Simulation summary

[r2SCAN] BaSiI (I-42m): V/N = 40 Å³/atom